Relaxed structures from a DFT study of these cases:
- Si on Ga's site with added H near the interface of Al2O3 on Al0.25Ga0.75N(0001)
- Si on Ga's site near the interface of Al2O3 on Al0.25Ga0.75N(0001)

They can include metastable forms and reference structures, such as a clean host or a free molecule. Learned potentials proposed many of the starting structures, and made any amorphous part.

A periodic cell (Al71Ga55H5N75O79Si), relaxed in HSE06:
286
Lattice="11.4785 0 0 -0.4415 11.47 0 -0.3357 -0.4538 23.5157" pbc="T T T"
N 3.487 0.889 0.019
N 5.573 3.183 0.052
N 2.525 4.002 0.123
N 10.946 4.797 0.117
N 7.837 5.497 0.073
N 0.796 10.097 0.066
N 0.35 1.688 0.212
N 8.719 2.403 0.163
N 4.707 6.293 0.21
N 6.912 8.596 0.19
N 6.53 0.168 0.325
N 1.731 7.083 0.284
N 10.035 7.848 0.328
N 3.94 9.333 0.255
N 9.109 10.927 0.33
Al 5.168 1.463 0.734
Ga 2.179 2.182 0.728
Ga 7.343 3.724 0.697
Ga 10.47 3.013 0.762
Ga 4.315 4.466 0.772
Ga 1.215 5.255 0.808
Ga 9.565 6.001 0.807
Ga 6.535 6.765 0.785
Al 3.483 7.577 0.849
Ga 0.352 8.357 0.849
Ga 2.561 10.629 0.761
Ga 10.95 11.344 0.813
Al 8.277 0.723 0.887
Ga 8.659 9.099 0.896
Al 5.657 9.84 0.864
N 5.163 1.399 2.68
N 2.147 2.172 2.704
N 10.507 2.982 2.717
N 7.393 3.735 2.701
N 4.308 4.493 2.732
N 6.518 6.798 2.743
N 3.394 7.564 2.735
N 5.65 9.896 2.75
N 2.543 10.673 2.723
N 8.234 0.688 2.766
N 1.228 5.303 2.763
N 9.604 6.018 2.76
N 0.389 8.311 2.789
N 8.712 9.096 2.811
N 10.939 11.377 2.757
Al 6.495 0.188 3.343
Al 3.435 0.933 3.342
Ga 5.633 3.199 3.327
Ga 2.542 3.978 3.346
Ga 3.858 9.371 3.349
Ga 0.357 1.708 3.356
Ga 8.727 2.48 3.363
Ga 10.936 4.76 3.396
Ga 7.833 5.511 3.373
Ga 4.746 6.285 3.353
Al 1.678 7.045 3.367
Ga 10.06 7.811 3.36
Ga 6.941 8.582 3.4
Ga 0.801 10.119 3.398
Ga 9.153 10.892 3.396
N 6.518 0.182 5.245
N 3.397 0.896 5.261
N 0.303 1.739 5.311
N 8.779 2.479 5.323
N 5.647 3.22 5.288
N 2.539 3.977 5.298
N 7.827 5.561 5.337
N 4.79 6.315 5.31
N 1.666 7.032 5.264
N 10.031 7.854 5.299
N 3.83 9.39 5.301
N 0.813 10.123 5.346
N 10.909 4.737 5.367
N 6.975 8.564 5.35
N 9.162 10.834 5.351
Ga 8.284 0.68 5.938
Ga 5.172 1.432 5.904
Ga 2.091 2.194 5.946
Ga 7.42 3.745 5.925
Ga 4.316 4.507 5.891
Al 6.522 6.808 5.91
Ga 3.425 7.584 5.91
Ga 0.337 8.312 5.904
Al 8.725 9.072 5.908
Ga 5.623 9.873 5.91
Al 2.536 10.629 5.935
Ga 11.38 -0.068 5.953
Al 10.496 2.978 5.954
Ga 1.222 5.254 5.95
Ga 9.612 6.085 5.968
N 4.269 4.493 7.831
N 6.516 6.801 7.796
N 8.764 8.994 7.808
N 2.533 10.589 7.834
N -0.06 -0.004 7.891
N 8.3 0.691 7.896
N 5.161 1.447 7.856
N 2.061 2.228 7.922
N 10.492 2.962 7.866
N 7.464 3.736 7.879
N 1.257 5.213 7.925
N 9.671 6.248 7.945
N 3.419 7.621 7.865
N 0.29 8.221 7.853
N 5.583 9.873 7.86
Ga 5.639 3.245 8.436
Ga 4.747 6.293 8.413
Ga 6.945 8.598 8.427
Ga 6.508 0.192 8.501
Ga 3.384 0.907 8.507
Al 0.325 1.718 8.534
Al 8.755 2.453 8.463
Al 2.575 3.961 8.48
Ga 10.899 4.792 8.512
Ga 7.873 5.58 8.474
Ga 1.677 7.027 8.495
Al 3.842 9.379 8.467
Ga 9.237 10.842 8.525
Si 10.115 8.018 8.582
Ga 0.727 10.069 8.554
H 10.47 9.451 9.183
N 8.771 2.478 10.345
N 4.763 6.278 10.333
N 5.6 3.271 10.372
N 2.651 3.977 10.39
N 7.801 5.536 10.415
N 10.045 7.7 10.377
N 6.942 8.696 10.362
N 3.858 9.411 10.365
N 6.451 0.207 10.461
N 3.365 0.89 10.478
N 0.301 1.68 10.489
N 10.875 4.693 10.477
N 1.687 7.025 10.47
N 0.871 10.041 10.528
N 9.18 10.914 10.486
Ga 7.397 3.718 10.912
Ga 1.234 5.195 10.89
Ga 5.117 1.515 11.021
Al 10.456 2.927 11.036
Al 4.38 4.56 10.984
Ga 6.498 6.866 10.955
Ga 3.49 7.598 10.966
Ga 8.75 9.112 10.984
Al 5.596 9.907 10.98
Ga 8.258 0.708 11.07
Ga 2.081 2.225 11.062
Ga 0.335 8.255 11.131
Al 2.565 10.601 11.116
Ga -0.063 -0.189 11.182
Ga 9.529 5.98 11.165
H 8.243 0.781 12.609
O 7.332 3.385 12.749
O 4.732 4.76 12.749
O 1.156 4.982 12.719
O 6.609 7.348 12.717
O 5.341 9.902 12.723
O 4.739 2.023 12.843
O 3.881 7.48 12.768
O 9.096 8.93 12.794
O 10.405 2.972 12.864
O 2.604 10.789 12.914
O 1.877 2.421 12.988
O 9.009 6.104 13
O 0.229 7.862 13.025
O -0.237 10.726 12.993
Al 8.169 7.639 13.549
Al 5.691 3.384 13.624
Al 8.752 2.844 13.743
Al 0.512 3.552 13.662
Al 5.331 8.289 13.688
Al 3.995 6.04 13.793
Al 0.834 6.365 13.778
Al 4.178 10.729 13.831
Al 10.586 9.191 13.937
Al 3.329 2.156 13.981
Al 1.146 11.149 14.189
O 8.7 1.277 14.629
O -0.365 5.354 14.595
O 2.41 6.172 14.643
O 6.979 8.557 14.744
O 5.552 0.397 14.814
O 4.155 3.524 14.845
Al 9.334 5.699 14.791
O 5.111 6.777 14.906
O 4.258 9.302 14.865
O 3.106 0.688 14.999
O 9.027 3.95 15.045
O 9.598 7.597 14.981
O 0.449 0.79 15.071
O 6.698 2.905 15.079
O 0.751 9.636 15.116
O 9.48 10.19 15.098
Al 10.175 0.441 15.261
Al 7.053 1.08 15.432
O 0.84 3.347 15.397
O 7.526 5.847 15.528
Al 8.016 9.536 15.832
Al 6.517 7.236 16.001
Al 7.506 4.133 16.178
Al -0.117 4.738 16.325
Al 4.521 0.75 16.352
Al 2.359 6.345 16.415
O 7.281 11.002 16.403
Al 0.555 1.926 16.558
Al 4.356 3.855 16.587
Al 4.035 9.025 16.553
O 2.518 8.097 16.726
O 10.318 1.279 16.782
O 9.749 5.686 16.815
Al 0.99 9.102 16.769
O 0.744 6.138 16.866
Al 9.648 7.466 16.905
O 6.16 1.327 17.031
O 7.991 8.168 16.973
O 3.825 2.261 17.138
O 5.935 4.411 17.229
O 5.314 7.941 17.219
O 3.272 5.11 17.285
O 10.805 8.775 17.297
O 3.956 10.656 17.296
O -0.202 3.41 17.552
O 8.495 3.7 17.665
Al 7.171 0.277 17.925
O 1.513 1.328 18.002
Al 9.615 2.382 17.951
O 1.561 9.801 18.358
O 8.491 1.1 18.646
Al 9.08 5.241 18.557
Al 3.264 2.233 18.814
O 9.725 7.11 18.857
Al 5.063 7.583 18.942
Al 5.887 4.545 19.05
Al 10.279 9.211 18.972
Al 1.521 -0.087 19.101
O 5.902 10.703 19.086
O 2.105 3.592 19.216
Al 2.924 5.221 19.244
O 8.682 10.015 19.22
Al 4.082 10.568 19.212
O -0.635 10.924 19.184
Al 0.275 3.364 19.336
O 4.646 5.919 19.299
O 3.737 8.73 19.261
O 1.68 6.562 19.358
O 3.397 0.523 19.471
O 10.553 2.063 19.482
O 4.785 3.194 19.534
O 10.64 4.841 19.498
Al 1.938 8.366 19.526
Al 9.844 0.393 19.568
O 7.525 5.116 19.575
Al -0.189 6.572 19.693
Al 7.106 9.603 19.73
O 6.483 8.016 19.813
O 0.112 8.427 19.955
O 1.581 -0.347 21.018
O 6.706 2.004 21.232
O 0.541 3.529 21.22
O 3.04 5.039 21.176
O 3.977 10.527 21.19
O 9.281 0.529 21.293
O 2.039 8.588 21.345
O 3.4 2.202 21.43
Al 5.217 2.858 21.42
O 5.784 4.68 21.427
Al 3.178 0.374 21.549
O 8.926 3.766 21.481
Al 7.58 5.043 21.516
O 10.802 6.286 21.456
O 7.229 9.672 21.5
O 8.006 6.842 21.609
O 4.811 7.556 21.602
O 10.016 9.197 21.628
Al 0.467 9.52 21.63
Al 10.584 4.464 21.714
Al 8.322 2.04 21.782
Al 2.234 3.556 21.753
Al 6.613 7.991 21.759
Al 4.46 5.811 21.858
Al 3.66 8.922 21.904
Al 9.617 7.459 22.017
Al 8.739 10.395 22.027
H 0.005 1.215 22.709
H 6.222 -0.304 22.817
H 1.366 6.649 22.781

A periodic cell (Al71Ga55H5N75O79Si), relaxed in HSE06:
286
Lattice="11.4785 0 0 -0.4415 11.47 0 -0.3357 -0.4538 23.5157" pbc="T T T"
N 3.491 0.887 0.013
N 5.577 3.182 0.041
N 2.531 3.999 0.12
N 10.954 4.795 0.111
N 7.843 5.497 0.065
N 0.803 10.094 0.061
N 0.359 1.682 0.204
N 8.726 2.401 0.155
N 4.712 6.291 0.206
N 6.92 8.594 0.183
N 6.535 0.165 0.318
N 1.737 7.081 0.28
N 10.043 7.845 0.324
N 3.945 9.33 0.253
N 9.117 10.924 0.324
Al 5.173 1.461 0.725
Ga 2.185 2.179 0.727
Ga 10.481 3.008 0.748
Ga 7.347 3.723 0.684
Ga 4.322 4.465 0.769
Ga 1.223 5.255 0.805
Ga 9.571 5.998 0.799
Ga 6.54 6.766 0.78
Al 3.487 7.573 0.848
Ga 0.36 8.356 0.845
Ga 2.565 10.627 0.759
Ga 10.957 11.34 0.81
Al 8.284 0.72 0.879
Ga 8.665 9.096 0.89
Al 5.664 9.837 0.858
N 5.166 1.398 2.668
N 2.151 2.17 2.704
N 10.521 2.975 2.701
N 7.392 3.737 2.684
N 4.314 4.493 2.73
N 6.522 6.803 2.738
N 3.396 7.559 2.735
N 5.657 9.891 2.744
N 2.544 10.672 2.722
N 8.242 0.686 2.757
N 1.238 5.306 2.762
N 9.609 6.011 2.755
N 0.397 8.312 2.787
N 8.723 9.092 2.805
N 10.945 11.371 2.755
Al 6.498 0.187 3.329
Al 3.442 0.932 3.341
Ga 8.735 2.488 3.335
Ga 5.637 3.194 3.322
Ga 2.549 3.976 3.345
Ga 10.07 7.806 3.35
Ga 3.862 9.368 3.34
Ga 0.362 1.698 3.357
Ga 10.947 4.751 3.379
Ga 7.83 5.511 3.36
Ga 4.753 6.287 3.355
Al 1.68 7.048 3.375
Ga 6.954 8.584 3.405
Ga 0.803 10.118 3.404
Ga 9.159 10.887 3.393
N 6.518 0.182 5.221
N 3.404 0.894 5.26
N 0.307 1.721 5.318
N 8.79 2.505 5.281
N 5.649 3.216 5.282
N 2.546 3.976 5.299
N 10.925 4.723 5.349
N 7.82 5.566 5.325
N 4.798 6.322 5.315
N 1.658 7.042 5.283
N 10.047 7.832 5.291
N 3.826 9.387 5.284
N 9.162 10.827 5.349
N 7 8.573 5.357
N 0.809 10.122 5.361
Ga 8.284 0.709 5.888
Ga 5.185 1.423 5.915
Ga 2.096 2.188 5.947
Al 10.504 2.968 5.938
Ga 7.421 3.746 5.911
Ga 4.326 4.508 5.892
Ga 1.23 5.253 5.945
Ga 9.612 6.05 5.912
Al 6.531 6.828 5.925
Ga 3.429 7.588 5.912
Ga 0.329 8.322 5.927
Al 8.76 9.06 5.919
Ga 5.622 9.873 5.897
Al 2.542 10.629 5.925
Ga 11.365 -0.079 5.983
N 8.304 0.822 7.797
N 4.28 4.499 7.831
N 6.533 6.854 7.809
N 8.922 8.918 7.819
N 5.528 9.859 7.816
N 2.523 10.59 7.828
N -0.112 -0.053 7.937
N 5.184 1.428 7.863
N 2.059 2.219 7.922
N 10.513 2.952 7.851
N 7.456 3.763 7.864
N 1.263 5.225 7.921
N 9.674 6.147 7.906
N 3.401 7.62 7.866
N 0.225 8.261 7.929
Al 8.759 2.5 8.437
Ga 5.643 3.229 8.431
Ga 4.764 6.311 8.412
Ga 6.588 0.14 8.51
Ga 3.41 0.912 8.505
Al 0.32 1.689 8.54
Al 2.585 3.961 8.472
Ga 10.932 4.74 8.505
Ga 7.83 5.581 8.468
Ga 1.672 7.038 8.51
Si 10.076 7.784 8.479
Ga 6.99 8.71 8.483
Al 3.837 9.376 8.46
Ga 0.757 10.113 8.542
Ga 9.077 10.881 8.544
H 7.488 10.387 9.065
N 8.787 2.479 10.323
N 4.763 6.27 10.332
N 10.067 7.768 10.271
N 5.61 3.272 10.368
N 2.658 3.977 10.383
N 7.817 5.533 10.409
N 6.927 8.632 10.426
N 3.861 9.411 10.361
N 6.456 0.217 10.495
N 3.369 0.889 10.476
N 0.314 1.693 10.491
N 10.884 4.71 10.468
N 1.697 7.025 10.474
N 0.857 10.041 10.499
N 9.264 10.905 10.509
Ga 7.411 3.709 10.906
Ga 1.248 5.194 10.888
Ga 5.127 1.513 11.024
Al 10.462 2.934 11.032
Al 4.386 4.555 10.978
Ga 6.495 6.834 10.985
Ga 3.506 7.598 10.969
Ga 8.733 9.127 10.966
Al 5.608 9.902 10.987
Ga 8.288 0.694 11.054
Ga 2.093 2.228 11.058
Ga 9.541 6.007 11.135
Ga 0.347 8.258 11.107
Al 2.567 10.599 11.106
Ga -0.034 -0.17 11.204
H 8.336 0.806 12.593
O 7.34 3.376 12.742
O 4.739 4.757 12.745
O 1.166 4.979 12.712
O 5.35 9.883 12.729
O 4.74 2.025 12.845
O 6.608 7.29 12.757
O 3.887 7.471 12.771
O 9.114 8.909 12.768
O 10.414 2.973 12.857
O 2.611 10.779 12.905
O 1.883 2.421 12.985
O 9.044 6.114 12.969
O 0.23 7.855 12.996
O -0.209 10.718 12.997
Al 8.177 7.633 13.543
Al 5.697 3.382 13.619
Al 8.761 2.832 13.73
Al 0.519 3.551 13.658
Al 5.337 8.276 13.694
Al 4.001 6.031 13.796
Al 0.841 6.365 13.766
Al 4.187 10.718 13.825
Al 10.594 9.186 13.924
Al 3.333 2.157 13.981
Al 1.16 11.14 14.196
O 8.705 1.274 14.632
O -0.353 5.351 14.588
O 2.411 6.17 14.638
O 6.985 8.556 14.74
O 5.557 0.39 14.809
O 4.157 3.528 14.842
Al 9.347 5.694 14.774
O 5.105 6.769 14.922
O 4.26 9.295 14.865
O 3.11 0.684 14.995
O 9.032 3.948 15.027
O 9.608 7.591 14.968
O 0.456 0.779 15.075
O 6.7 2.903 15.075
O 0.761 9.621 15.112
O 9.484 10.183 15.083
Al 10.18 0.434 15.261
Al 7.057 1.078 15.429
O 0.845 3.341 15.392
O 7.537 5.846 15.509
Al 8.022 9.533 15.828
Al 6.525 7.231 15.997
Al 7.515 4.133 16.165
Al 4.527 0.744 16.348
Al -0.109 4.734 16.32
Al 2.366 6.34 16.41
O 7.291 11 16.401
Al 0.56 1.921 16.555
Al 4.365 3.853 16.583
Al 4.043 9.02 16.554
O 2.527 8.09 16.728
O 10.323 1.273 16.781
O 9.757 5.68 16.803
Al 0.998 9.093 16.766
O 0.751 6.134 16.863
Al 9.657 7.46 16.896
O 6.166 1.321 17.027
O 8.001 8.162 16.964
O 3.833 2.258 17.132
O 5.944 4.413 17.222
O 5.327 7.943 17.219
O 3.278 5.106 17.282
O 10.811 8.771 17.29
O 3.961 10.652 17.294
O -0.197 3.406 17.547
O 8.502 3.698 17.653
Al 7.177 0.274 17.922
Al 9.62 2.38 17.946
O 1.52 1.325 17.998
O 1.567 9.797 18.354
Al 9.088 5.238 18.549
O 8.496 1.099 18.643
Al 3.271 2.23 18.807
O 9.732 7.101 18.846
Al 5.071 7.581 18.939
Al 5.895 4.543 19.043
Al 10.286 9.21 18.963
Al 1.528 -0.09 19.095
O 5.909 10.7 19.083
O 2.111 3.589 19.21
Al 2.931 5.217 19.238
O 8.689 10.012 19.212
Al 4.089 10.565 19.209
O -0.629 10.922 19.177
Al 0.283 3.36 19.331
O 4.653 5.917 19.294
O 3.743 8.727 19.258
O 1.687 6.559 19.354
O 3.403 0.52 19.466
O 10.559 2.061 19.477
O 4.791 3.194 19.526
O 10.648 4.836 19.492
Al 1.945 8.362 19.521
Al 9.85 0.391 19.562
O 7.534 5.112 19.568
Al -0.183 6.568 19.685
Al 7.113 9.601 19.725
O 6.491 8.013 19.81
O 0.116 8.423 19.947
O 1.586 -0.35 21.013
O 6.712 2.003 21.225
O 0.548 3.526 21.215
O 3.047 5.035 21.172
O 3.982 10.525 21.187
O 9.288 0.526 21.287
O 2.044 8.585 21.34
O 3.405 2.199 21.424
Al 5.223 2.857 21.413
O 5.791 4.68 21.421
O 10.809 6.284 21.45
Al 3.183 0.372 21.544
O 8.933 3.765 21.475
Al 7.588 5.042 21.508
O 7.237 9.671 21.494
O 8.015 6.84 21.602
O 4.817 7.555 21.598
O 10.024 9.194 21.622
Al 0.473 9.517 21.625
Al 2.24 3.553 21.75
Al 10.591 4.462 21.707
Al 8.328 2.037 21.773
Al 6.62 7.989 21.753
Al 4.466 5.809 21.854
Al 3.665 8.919 21.901
Al 9.626 7.456 22.012
Al 8.747 10.393 22.021
H 0.02 1.203 22.7
H 6.228 -0.308 22.81
H 1.373 6.648 22.777
